Computed values

DFT (r2SCAN) gives manganese aluminium boride MAB phase (no spin) (remark: doubtful: it includes the strain energy of another functional's geometry) a total energy relative to the ferromagnetically initialized calculation of 21.74 meV per Mn atom. DFT (PBE) gives cubic Mn2Y2O7 (Fd-3m, no. 227) (no spin) (remark: doubtful: it includes the strain energy of another functional's geometry) a total energy relative to the ferromagnetically initialized calculation of 1627 meV per Mn atom. DFT-LDA predicts that hexagonal MnCaN2 (P6_3/mmc, no. 194) (spins alternating (0001) planes) (remark: doubtful: it includes the strain energy of another functional's geometry) has a total energy relative to the ferromagnetically initialized calculation of -6.50 meV per Mn atom. DFT-LDA predicts that hexagonal GaPtMn (P6_3/mmc, no. 194) (spins alternating (0001) planes) (remark: doubtful: it includes the strain energy of another functional's geometry) has a total energy relative to the ferromagnetically initialized calculation of 12.83 meV per Mn atom. DFT (PBE) predicts that Cu3Au-type Pt3Mn (spins alternating (111) planes) (remark: doubtful: it includes the strain energy of another functional's geometry) has a total energy relative to the ferromagnetically initialized calculation of 189.6 meV per Mn atom. DFT (r2SCAN) predicts that tetragonal AlAgMn2 (P4/mmm, no. 123) (spins alternating (100) planes) (remark: doubtful: it includes the strain energy of another functional's geometry) has a total energy relative to the ferromagnetically initialized calculation of 57.42 meV per Mn atom. rev-vdW-DF2+U gives cubic perovskite potassium trifluoromanganate (spins alternating (001) planes) (remark: doubtful: it includes the strain energy of another functional's geometry) a total energy relative to the ferromagnetically initialized calculation of -3.90 meV per Mn atom. DFT (PBEsol) predicts that half-Heusler PdMnSb (no spin) (remark: doubtful: it includes the strain energy of another functional's geometry) has a total energy relative to the ferromagnetically initialized calculation of 1879 meV per Mn atom. DFT (PBE) gives NaLaMn2O6 (P4/mmm) (spins alternating (001) planes) (remark: doubtful: it includes the strain energy of another functional's geometry) a total energy relative to the ferromagnetically initialized calculation of -105.3 meV per Mn atom. DFT-LDA gives CsMn2P2 (I4/mmm) (spins alternating (110) planes) (remark: doubtful: it includes the strain energy of another functional's geometry) a total energy relative to the ferromagnetically initialized calculation of 173.6 meV per Mn atom. DFT (PBEsol) gives tetragonal MnRbCsCl4 (I4mm, no. 107) (no spin) (remark: doubtful: it includes the strain energy of another functional's geometry) a total energy relative to the ferromagnetically initialized calculation of 2406 meV per Mn atom. DFT (PBE) gives cubic MnO2 (manganese(IV) oxide) (Pa-3, no. 205) (no spin) (remark: doubtful: it includes the strain energy of another functional's geometry) a total energy relative to the ferromagnetically initialized calculation of 671.0 meV per Mn atom. LDA (VWN) predicts that hexagonal Sn6Mn6Sc (P6/mmm, no. 191) (spins alternating (0001) planes) (remark: doubtful: it includes the strain energy of another functional's geometry) has a total energy relative to the ferromagnetically initialized calculation of 61.29 meV per Mn atom. RPBE gives L12 MnZn3 (Pm-3m) (no spin) (remark: doubtful: it includes the strain energy of another functional's geometry) a total energy relative to the ferromagnetically initialized calculation of 669.3 meV per Mn atom. PBE+rVV10L predicts that Mn2As (P4/nmm) (spins alternating (110) planes) (remark: doubtful: it includes the strain energy of another functional's geometry) has a total energy relative to the ferromagnetically initialized calculation of -52.69 meV per Mn atom. DFT (r2SCAN) gives tetragonal Mn2Sb (dimanganese antimonide) (P4/nmm, no. 129) (spins alternating (100) planes) (remark: doubtful: it includes the strain energy of another functional's geometry) a total energy relative to the ferromagnetically initialized calculation of 243.7 meV per Mn atom. DFT (r2SCAN) predicts that tetragonal Mn2Na2PAs (P4mm, no. 99) (spins alternating (110) planes) (remark: doubtful: it includes the strain energy of another functional's geometry) has a total energy relative to the ferromagnetically initialized calculation of -363.2 meV per Mn atom. SCAN gives hexagonal MnNa6Te4 (P6_3mc, no. 186) (spins alternating (0001) planes) (remark: doubtful: it includes the strain energy of another functional's geometry) a total energy relative to the ferromagnetically initialized calculation of -0.56 meV per Mn atom. DFT-LDA predicts that HfFe6Ge6-type Sn6Mn6Lu (no spin) (remark: doubtful: it includes the strain energy of another functional's geometry) has a total energy relative to the ferromagnetically initialized calculation of 245.6 meV per Mn atom. DFT (PBE) gives defect chalcopyrite manganese gallium sulfide (spins alternating (110) planes) (remark: doubtful: it includes the strain energy of another functional's geometry) a total energy relative to the ferromagnetically initialized calculation of -3.92 meV per Mn atom. TPSS gives trigonal MnCdSSe (P3m1, no. 156) (no spin) (remark: doubtful: it includes the strain energy of another functional's geometry) a total energy relative to the ferromagnetically initialized calculation of 1921 meV per Mn atom. DFT (PBE) gives MnB4 (Immm) (spins alternating (110) planes) (remark: doubtful: it includes the strain energy of another functional's geometry) a total energy relative to the ferromagnetically initialized calculation of 72.19 meV per Mn atom. DFT (PBE) predicts that hexagonal Sn6Mn6Mg (P6/mmm, no. 191) (no spin) (remark: doubtful: it includes the strain energy of another functional's geometry) has a total energy relative to the ferromagnetically initialized calculation of 471.1 meV per Mn atom.